First-principles data

- ScCuSe2 [R-3m]: DFT (r2SCAN) (remark: without LO-TO splitting) top zone-centre optical mode 326 cm-1
- Sr2CAs2ClBr [Cm]: optB88-vdW (remark: without LO-TO splitting) top zone-centre optical mode 1048 cm-1
- MgHgTh2N4 [Pmm2]: DFT (PBEsol) theoretical energy band gap 0.00 eV
- AgCdAsS4 [I-4], constrained to the AgZnAsS4 lattice: DFT (PBEsol) static dielectric constant ε0 12.1
- AlBr2 [C2/m]: HSE06+D3 ρ 2.968 g/cm3, mean nearest-neighbor separation 2.332 Å, cell parameter a 10.02 Å, b lattice parameter 8.142 Å, unit-cell parameter c 5.244 Å, conventional unit cell angle β 102.3 degrees
- Sn3Ge2Si [I-4m2]: rev-vdW-DF2 minimum optical phonon frequency ω_min at the Γ point (imaginary modes negative) 48.05 cm-1
- ordered Mg0.5Zn0.5O [P4/mmm]: PBEsol+D3(BJ) cell volume per atom 9.4 Å³ per atom
- YIn2GaO6 [P-6m2]: DFT (PBEsol) elastic stiffness c33 226.4 GPa, elastic stiffness c44 56.13 GPa, Poisson's ratio (Voigt–Reuss–Hill average) 0.362, polycrystalline P-wave velocity 5.976 km s⁻¹, transverse acoustic velocity vT in polycrystalline form 2.780 km s⁻¹, Debye temperature (elastic) 395.7 K
- Ta5Fe [P4/mmm], -1.2% (100) biaxial strain: PBEsol+DMFT maximum long-time d-shell magnetic moment in the paramagnetic phase 0.452 μB, maximum short-time (τ = 0) d-shell moment 1.827 μB, quasiparticle mass renormalization 1.182
- CoNiFe [Imm2]: DFT (PBEsol) cell volume per atom 10.7 Å³ per atom
- RuNiCu [P3m1]: DFT (LDA) (remark: doubtful: it includes the strain energy of another functional's geometry) formation energy from the elements 0.20 eV per atom
- Al2B3N5 [R3m], at p = 20 GPa: DFT (LDA) theoretical energy band gap 2.58 eV
- Hf3ZrMo6Cr2 [R3m]: hybrid DFT (HSE06) theoretical energy band gap 0.00 eV
- HfSn2S6 [R-3], at p = 1 GPa: r2SCAN+D3(BJ) theoretical Eg^dir 1.301 eV
- MgCd2WO6 [R3]: M06-SX theoretical Eg^dir 4.626 eV
- I8BrCl3 [P1], -2.25% biaxial strain in the (100) plane, other dimensions held: optB86b-vdW theoretical Eg^dir 1.429 eV